DFT results

Crystal; System; Functional; Remark; Stiffened longitudinal acoustic velocity along c [km/s]
ZnS (wurtzite), Cd content 8.33% of cation sites; stress-free, one quasi-random Zn44Cd4S48 cell; r²SCAN+rVV10; not checked against measurements; 5.91